Calculations on subsurface carbon occupying an interstitial position in Ti(0001) (1.9 carbon atoms per nm², in the most stable of the sites lying up to 2.15 Å under the surface) with rev-vdW-DF2 (remark: magnetic, but relaxed without spin) yield a height of C relative to the top atomic plane of the clean surface of -0.95 Å, a nearest C–Ti separation of 2.06 Å and a C Bader charge of -2.09 e. Calculations on the transition state for diffusion of C into the stepped Rh(211) surface (1.4 C atoms/nm², between its most stable site on the surface and that up to 2.15 Å deep) with rev-vdW-DF2 yield a height of C relative to the top atomic plane of the clean surface of -1.06 Å, a nearest C–Rh separation of 1.82 Å and a C Bader charge of -0.38 e.